Simulation summary

| crystal | space group | case | method | remark | result |
|---|---|---|---|---|---|
| rhombohedral YOF | - | carbon incorporated on the oxygen sublattice (C_O), chemical potentials referenced to the elemental phases | hybrid DFT (HSE06) | not checked against measurements | formation energy in the -2 charge state with the Fermi level at the valence band maximum 17.59 eV |
| gaseous AlCl3(SMe2) | - | name: trichloro(dimethyl sulfide)aluminium | ωB97M-V//ωB97X-D3(BJ) | - | S 3p contribution to the hole orbital after ionisation without geometry relaxation 56 %; Cl 3p contribution to the hole orbital after ionisation without geometry relaxation 32 %; H 1s contribution to the hole orbital after ionisation without geometry relaxation 7 %; rms radius of the orbital vacated by ionization without geometry relaxation 2.2 angstrom |
| CuAl2 | I4/mcm | suspended (110)-oriented film, 1.84 nm in thickness,, 17-layer slab, Al-terminated on both sides, outermost Al–Al interlayer spacing 1.35 Å before relaxation, ordered H adlayer on the top surface at 4.9 atoms/nm² | DFT (r2SCAN) | - | adsorption height of H relative to the highest film atom 1.03 angstrom; minimum distance between adsorbed H and its nearest Al neighbor 1.78 angstrom |
| the gas-phase abstraction Ir(EtCp)(cod) + OH → Ir(cyclo[CH2CH2CHCHCH2CHCHCH])(EtCp) + H2O | - | cod: 1,5-cyclooctadiene | transition-state theory with Eckart tunneling on ωB97M-V//ωB97X-D3(BJ) | not checked against measurements; overstated, as the saddle lies below the reactants | log₁₀ of the rate coefficient in cm³ molecule⁻¹ s⁻¹ at 100 °C in the high-pressure limit -11.3; log₁₀ of the rate coefficient in cm³ molecule⁻¹ s⁻¹ at 200 °C in the high-pressure limit -11.7; log₁₀ of the rate coefficient in cm³ molecule⁻¹ s⁻¹ at 300 °C in the high-pressure limit -11.9; log₁₀ of the rate coefficient in cm³ molecule⁻¹ s⁻¹ at 400 °C in the high-pressure limit -12.1 |